tetragonal Zn₃SiO₅ (space group P4/nmm), -0.5% equibiaxial strain in (001) by PBE0@PBE -> calculated band gap 4.2 eV
orthorhombic Ge₃SiO₈ (space group Cmmm) by DFT (r2SCAN) -> calculated band gap 3.1 eV